Simulation summary

* gas-phase dissociative ionization e⁻ + AlF3(SMe2) → AlF3⁺ + Me2S + 2 e⁻: r2SCAN-D4//ωB97X-D3(BJ) (remark: not checked against measurements) thermochemical threshold energy at 0 K 15.12 eV
* non-crystalline HfO2 carrying 6.7 OH per nm² of surface, C atom (in C11H24HfN3; bonded to 3 H and N; one of 6 alike) of reacted HfCp(NMe2)3 (split into C9H17HfN2 (on O) and C2H7N (with H from the slab, with no bond to the surface)), surface concentration Γ = 0.84 nm⁻²: r2SCAN ΔSCF on r2SCAN+rVV10 geometries (remark: its lab check passed, but had no case like this; one small patch, and a learned potential made the glass; other products may be lower) core-level C 1s binding energy (from the vacuum level of the adsorbate-free surface, calibrated to one measured line) 289.35 eV
* otherwise H-terminated 4H-SiC(0001) with bilayer steps, reaction SiH3Cl(g) → SiH3* + Cl* (dissociative adsorption; SiH3 goes to the C atom and Cl to the Si atom) at an atom of a step's edge and a top atom bonded to it (bare C and bare Si), periodic surface cell, 2.62 nm²: HSE06-D3(BJ)//r2SCAN+rVV10 (remark: not checked against measurements) adsorption energy before reaction (negative if bound) -0.90 eV, reaction energy (from the separated reactants to the product) -3.08 eV
* gas-phase ligand exchange Si(CH3)3(N(CH3)2) + SiH3N(CH3)2 → Si(CH3)2(N(CH3)2)2 + SiH3CH3: ωB97X-D3(BJ) activation entropy at 298 K and 1 bar (from separated reactants, singlet path) -243.2 J/(mol K), zero-point contribution to the activation enthalpy (from separated reactants, singlet path) 16.2 kJ/mol
* orthorhombic zirconium disilicide (ZrSi2) [Cmcm, orthorhombic], Zr-on-Si antisite, Si site, Wyckoff 4c, nearest neighbor Si, d_NN = 2.60 Å: RPBE + defect scattering theory (remark: not checked against measurements) residual resistivity in the dilute limit (averaged over directions) 89.9 μΩ cm per at.%
* InGaZnO4 in a low-density amorphous state at 4.75 g/cm³, In atom (neighbours O at 2.07, 2.10, 2.10 and 2.44 Å; H at 1.80 Å; nearest metal Ga at 3.05 Å; 1.8 Å from the defect) at interstitial H (charge -1; as H on metal; nearest metals In at 1.8 Å, Ga at 3.0 Å, Ga at 3.0 Å, In at 3.0 Å and Zn at 3.1 Å): HSE06 on r2SCAN geometries (remark: such values missed their lab check, which had only other elements; a learned potential made the glass; usually not the lowest form at this charge) quadrupole coupling C_Q of ¹¹⁵In 299 MHz, field-gradient asymmetry η 0.35
* dissociative electron attachment to gas-phase Si3H8 forming SiH3⁻ and Si2H5: r2SCAN-D4//ωB97X-D3(BJ) (remark: not checked against measurements) thermochemical threshold energy at 0 K 1.69 eV
* reaction 2 MoOF4(g) + 3/2 N2H4(g) → Mo(s) + MoO2F2(g) + 3/2 N2(g) + 6 HF(g): optB88-vdW//rev-vdW-DF2 (remark: this method missed its lab check, putting depositions too far uphill) electronic reaction energy 2.01 eV, reaction free energy with each gas at 1 bar (200 °C) -1.66 eV, reaction free energy with each gas at 1 bar (300 °C) -2.35 eV, reaction free energy with each gas at 1 bar (400 °C) -3.04 eV
* the gas-phase dissociative ionization e⁻ + InF2Cl → InF2 + Cl⁺ + 2 e⁻: B2GP-PLYP-D3(BJ)//ωB97X-D3(BJ) (remark: not checked against measurements) thermochemical threshold energy at 0 K 16.42 eV
* amorphous Al2O3 with 7.2 OH per nm², MoOCl4 adsorbed on a full inhibitor layer of acetylacetone (enol) (bound by Hacac + OH* → C5H7O2* + H2O; 3.6 per nm²), less one molecule per cell,, 1.11 nm² cell: HSE06-D3(BJ)//r2SCAN+rVV10 (remark: not checked against measurements; a better pose may have been missed; its electronic state is in doubt; one patch of a glass that a learned potential made; the slab has a lower form) molecular adsorption energy (negative if bound) -0.71 eV
* amorphous In-Ga-Zn-O (In:Ga:Zn = 2:1:1), In atom (bonded to 5 O; 2.98 Å from the defect) at interstitial H (charge +1; as a hydroxyl; nearest metals In at 2.6 Å, In at 2.8 Å, In at 2.8 Å, In at 3.0 Å and Ga at 3.1 Å): r²SCAN (remark: not checked against measurements; a learned potential made the glass; without the cell's charged background, about 0.2 eV higher per unit of positive charge; with the core hole its sign may differ) initial-state In 1s binding-energy shift (relative to its element's mean in the defect-free film) 0.28 eV, initial-state In 1s binding-energy shift (relative to the same atom without the defect) 0.05 eV
* gaseous Ta(NMe2)4Cl, from the crystal with space group P21/c, 4 formula units per primitive cell: rev-vdW-DF2 dipole moment 3.78 D, mean Ta-Cl bond length 2.465 Å, mean Ta-N bond length 2.002 Å
* cubic hafnium(III) nitride (HfN) [Fm-3m, cubic], randomly placed B atoms on N sites, 12.0 defects per 100 lattice sites, i.e. 24% of the N sublattice, static lattice, directionally averaged: LDA + Kubo-Greenwood on PBEsol geometries (remark: not checked against measurements) residual resistivity 28.8 μΩ cm, residual resistivity per defect concentration 2.4 μΩ cm per % of sites
* N2_ad → 2 N_ad on Rh(111) with a preadsorbed N layer of 6.0 atoms nm⁻², cell cross-section 1.01 nm^2: optB88-vdW//rev-vdW-DF2 (remark: the same calculation in rev-vdW-DF2 missed its lab check on clean surfaces' barriers; the layer rearranges into a lower form than its reference; the layer has a lower arrangement that the search missed) reverse activation barrier from the separately adsorbed products 1.82 eV
* an O vacancy near the interface of amorphous HfO2 on amorphous Al2O3, 4.2 Å into the amorphous Al2O3 from interface 2, at a site bonded to 3 Al: TASK (remark: one site in one model; shallow levels aren't counted; a nearby site is lower; a lower state of another sort isn't counted; a lower structure may be missing) stable charge with the Fermi level at the VBM of amorphous HfO2 2 e, stable charge with the Fermi level at the CBM of amorphous HfO2 0.00 e
* N-substituted O site in an a-HfO2 stack with TaN(001) electrodes on both sides and 4.8 more O per square nanometre, interface 1, 2.1 Å from the electrode's outermost plane, site bonded to 2 Hf and 1 Ta, 8.0×10¹³ /cm²: LAK (remark: one site in one model; includes a wider rearrangement of the stack; only its sign was checked against measurements) shift of the electron barrier (positive if the effective work function rises) 0.06 eV
* clean (111) surface of copper, reaction [C4H9S]* + AlCl3 → Cl* + [C4H9S]AlCl2* at a full inhibitor layer of butanethiol (bound by BuSH → C4H9S* + ½ H2; 6.1 per nm²), less one molecule per cell,, simulation cell cross-section 1.48 nm²: rev-vdW-DF2//r2SCAN+rVV10 (remark: not checked against measurements; the top may be a constrained point on the way into the layer) transition-state energy (relative to the separated reactants) -0.14 eV
* low quartz (silicon(IV) oxide), Ga replacing Si, charge +1, spin 1, about C1 symmetry, nucleus: O with 2 Si at 1.59 to 1.64 Å, 2.48 Å from the atom with the most spin: PBEsol on HSE06 geometries (remark: HSE06, which gave the structure, may spread the hole too far) isotropic ¹⁷O hyperfine coupling a -1.43 MHz, axial ¹⁷O hyperfine coupling b (A∥ = a + 2b) -10.6 MHz, net spin on the atom (in its Voronoi cell) 0.131 electrons
* AlN:Ca,Ta (8.33 and 4.17 cat%, respectively), layered hexagonal structure with the layers fixed flat, fully relaxed Al42Ca4Ta2N48 supercell, one special quasi-random structure: PBEsol (remark: not checked against measurements) energy relative to the wurtzite phase 148.0 meV per formula unit
* gas-phase reaction Si(OH)(OMe)3 → Si(OH)(OMe)2 + OMe: a collision-limit estimate on PBE0-D3(BJ) (remark: not checked against measurements) log10 of an upper bound on the high-pressure rate constant in s⁻¹ (200 °C) -34.1, log10 of an upper bound on the high-pressure rate constant in s⁻¹ (300 °C) -24.7, log10 of an upper bound on the high-pressure rate constant in s⁻¹ (400 °C) -18.2
* F-loss channel giving CF3CHCHCF2⁻ in DEA to gaseous CF3CH=CHCF3, parent molecule: (E)-1,1,1,4,4,4-hexafluoro-2-butene: ωB97M-V//ωB97X-D3(BJ) (remark: not checked against measurements) thermochemical threshold energy at 0 K 3.25 eV
* zinc blende indium monophosphide [F-43m, cubic], Co interstitial: HSE06 (remark: a lower state may be missing; this method missed its lab check on levels) zero phonon line (electron capture at charge +2) 1.09 eV
* pristine ruthenium (0001) substrate, C atom (bonded to H, 2 C and Ru, and to 3 Ru of the surface) of intact adsorbed Ru(EtCp)2, surface concentration Γ = 0.99 nm⁻²: RPBE ΔSCF on r2SCAN+rVV10 geometries (remark: not checked against measurements; at best metastable, as a reacted form is lower) core-level C 1s binding-energy shift (relative to C bonded to H, 2 C and Ru in gaseous Ru(EtCp)2, 1.43, 1.43 and 2.18 Å from its heavy neighbours, after adding the adsorbate-free surface's work function) 0.69 eV
* gaseous MoMeF, name: fluoro(methyl)molybdenum: binary-encounter-Bethe (BEB) theory on Hartree-Fock orbitals with an ωB97M-V threshold (remark: not checked against measurements; Hartree-Fock's electronic state may differ from DFT's) electron-impact ionization rate coefficient (Maxwellian electrons, kT = 2 eV) 3.6e-16 m³/s, electron-impact ionization rate coefficient (Maxwellian electrons, kT = 3 eV) 2.4e-15 m³/s, electron-impact ionization rate coefficient (Maxwellian electrons, kT = 5 eV) 1.3e-14 m³/s, electron-impact ionization rate coefficient (Maxwellian electrons, kT = 10 eV) 6.4e-14 m³/s
* Ru(0001)/a-SiO2/Ru(0001) (+1.1 O/nm²), Ru atom (bonded to 12 Ru at 2.63 to 2.72 Å; 4.2 Å into the electrode from the electrode's outer plane) in a stack: r2SCAN ΔSCF (remark: atoms' shifts narrowly missed their lab check; one small model of the interface) difference of the Ru 3d binding energy from that of gaseous RuO4 (the solid's counted from the Fermi level, and the gas's from the vacuum level) -15.11 eV, core-level Ru 3d binding-energy shift (relative to the mean line inside the electrode) 0.01 eV
* Si adatom on NiSi(010) (MnP-type, Ni/Si-terminated), surface reconstruction not considered: r²SCAN (remark: this method missed its lab check on pure metals' adatoms; its lowest form is Si on Ni's site plus Ni adatom; this ideal face wouldn't be stable in equilibrium) migration barrier (along [100]) 0.63 eV, migration barrier counted from the lowest metastable state on its path (along [100]) 0.42 eV, migration barrier (across [100]) 1.03 eV, saddle-point energy relative to the unreconstructed defect (across [100]) 0.82 eV
* isolated neutral Sr–Hg atom pair, most stable electronic state found, E = 0 for the dissociated atoms: scalar-relativistic PBE0 (remark: not checked against measurements) interaction energy (0.8 Å apart) 684.2 eV, interaction energy (0.9 Å apart) 420.4 eV, interaction energy (1 Å apart) 263.8 eV, interaction energy (1.1 Å apart) 169.8 eV, interaction energy (1.2 Å apart) 111.9 eV, interaction energy (1.3 Å apart) 75.13 eV
* cubic diindium trioxide, Li interstitial, defect charge +1, carrier-phonon scattering not included: HSE06 (partly with r2SCAN force constants) + T-matrix and Boltzmann transport (remark: the same calculation in r2SCAN missed its lab check on dopants that give free carriers; the defect's scattering is probably a little low) threshold defect concentration (lowering the lattice thermal conductivity at 300 K by 10%) 1.9e+20 cm⁻³
* Al(CH3)2F(a) → Al(CH3)F(a) + CH3(a) at the Al-terminated Al3Ta(110) surface: rev-vdW-DF2 (remark: this method puts whole depositions too far uphill) reaction energy (each species adsorbed separately) 0.26 eV
* gaseous silicon tetrachloride (SiCl4), Cl atom (bonded to Si; one of 4 alike), isolated molecule: r2SCAN on r2SCAN+rVV10 geometries Bader charge of Cl (ground state) -0.73 e, Bader charge of Cl (with the core hole, counting its charge) 0.05 e
* aqueous conversion of [As(C6H4O2)(OH)4]⁻ (octahedral, singlet, ligand bound by 2 phenolic O) to [AsO2(C6H4O2)]⁻ (tetrahedral, singlet, ligand bound by 2 phenolic O), balanced by liquid water; ligand, in any protonation state: catecholate: ωB97M-V/SMD//B3LYP-D4 with no outer waters (remark: not checked against measurements) standard Gibbs energy change at 25 °C 13.2 kJ/mol
* amorphous In-Ga-Zn-O (In:Ga:Zn = 1:1:2), O atom (bonded to 2 In and 1 Ga; to 2 In, 1 Ga and 1 Zn without the defect; 3.10 Å from the defect) at an O vacancy holding two H (charge +2; as one H on metal and a hydroxyl; the missing O was bonded to 1 In and 3 Zn; nearest metals Zn at 2.0 Å, Zn at 2.0 Å, In at 2.1 Å, Zn at 2.4 Å and Zn at 3.6 Å): LAK on r2SCAN geometries (remark: such values missed their lab check; a learned potential made the glass) quadrupole coupling C_Q of ¹⁷O 4.79 MHz